Calculated properties

hybrid DFT (HSE06) predicts that Cs2KMoBr3F3 in Fmm2 (remark: doubtful: the cell and its end members may not have kept one structure) has an energy of mixing from Cs2KMoBr6 and Cs2KMoF6 in the Fm-3m structure of 48.85 meV/atom.